Computed values

With DD-r²SCANH with spin-orbit coupling, we obtain for O5 Pb2 Te1 in C2/c, no. 15 a DD-r2SCANH minimum direct gap minus fundamental gap of 0.27 eV. Calculations on a neutral C vacancy (VC) in rhombohedral Al4C3 with r²SCAN+rVV10 with the RPA's correction yield a formation energy of a neutral vacancy of the highest-electronegativity element, including the random phase approximation correction of 3.41 eV. Calculations on Li4 Mn1 O12 W3 in P1, no. 1 with r²SCAN+U yield a K0 of 113 GPa. Calculations on the Au2 Ga1 Pd5 (112) surface in I4/mmm, no. 139 with r2SCAN yield a vacuum work function of 4.92 eV.